Computed values

PBEsol + Landauer transport run on Ti at the (10-11)[1-210] symmetric tilt boundary in hexagonal close-packed Ru, substituting for Ru, 1.52 solute atoms per nm² (remark: the same calculation in r2SCAN missed its lab check on pure metals' clean boundaries; may not be converged) finished: increase in resistance-area product over the clean boundary = 0.1 fΩ m², area-normalized resistance = 0.383 fΩ m², average probability of electron reflection = 38.3 %, Landauer conductance per unit cross-sectional area = 0.9984 ×10¹⁵ S/m²
PBEsol + Landauer transport run on titanium incorporated on the nickel sublattice at the Σ5 (310) symmetric tilt grain boundary about [001] in CsCl-type NiAl, 3.86 solute atoms per nm² (remark: the same calculation in r2SCAN missed its lab check on pure metals' clean boundaries; may not be converged) finished: increase in resistance-area product over the clean boundary = 0.546 fΩ m², area-normalized resistance = 1.10 fΩ m², average probability of electron reflection = 52.6 %, Landauer conductance per unit cross-sectional area = 0.4772 ×10¹⁵ S/m²
PBEsol + Landauer transport run on Al at the Σ5 [001] symmetric tilt grain boundary with (210) boundary plane in fcc Ir, substituting for Ir, 3.03 solute atoms per nm² (remark: the same calculation in r2SCAN missed its lab check on pure metals' clean boundaries; may not be converged) finished: increase in resistance-area product over the clean boundary = 0.316 fΩ m², area-normalized resistance = 0.764 fΩ m², average probability of electron reflection = 61.2 %, Landauer conductance per unit cross-sectional area = 0.8010 ×10¹⁵ S/m²
LAK + Landauer transport run on tantalum-containing [1-10] symmetric tilt boundary Σ11(113) in bcc molybdenum, substituting for Mo, 3.04 solute atoms per nm² (remark: the same calculation in r2SCAN missed its lab check on pure metals' clean boundaries; may not be converged) finished: increase in resistance-area product over the clean boundary = -0.016 fΩ m², area-normalized resistance = 0.894 fΩ m², average probability of electron reflection = 51.2 %, Landauer conductance per unit cross-sectional area = 0.5734 ×10¹⁵ S/m²
r²SCAN + Landauer transport run on Ni substituting for Si at the (011) twin boundary in MnP-type NiSi, 1.51 solute atoms per nm² (remark: this method missed its lab check on pure metals' clean boundaries; the solute hardly binds there; the solute's site lies off the boundary plane; may not be converged) finished: increase in resistance-area product over the clean boundary = 0.23 fΩ m², area-normalized resistance = 2.07 fΩ m², average probability of electron reflection = 53.8 %, Landauer conductance per unit cross-sectional area = 0.2602 ×10¹⁵ S/m²
PBEsol + Landauer transport run on F at the Σ3(111)[1-10] coherent twin boundary in fcc Rh, substituting for Rh, 1.33 solute atoms per nm² (remark: the same calculation in r2SCAN missed its lab check on pure metals' clean boundaries; may not be converged) finished: increase in resistance-area product over the clean boundary = 0.0985 fΩ m², area-normalized resistance = 0.176 fΩ m², average probability of electron reflection = 28.0 %, Landauer conductance per unit cross-sectional area = 1.585 ×10¹⁵ S/m²
r²SCAN + Landauer transport run on Ag-doped Σ13 (320)[001] symmetric tilt GB in fcc Cu, substituting for Cu, 1.45 solute atoms per nm² (remark: this method missed its lab check on pure metals' clean boundaries; may not be converged) finished: increase in resistance-area product over the clean boundary = 0.019 fΩ m², area-normalized resistance = 0.136 fΩ m², average probability of electron reflection = 13.7 %, Landauer conductance per unit cross-sectional area = 1.005 ×10¹⁵ S/m²
PBEsol with spin–orbit coupling + Landauer transport run on P in bcc W (at the Σ7 (321)[-111] STGB), interstitial, 5.32 solute atoms per nm² (remark: the same calculation in r2SCAN missed its lab check on pure metals' clean boundaries; may not be converged) finished: increase in resistance-area product over the clean boundary = 0.74 fΩ m², area-normalized resistance = 2.03 fΩ m², average probability of electron reflection = 61.1 %, Landauer conductance per unit cross-sectional area = 0.3017 ×10¹⁵ S/m²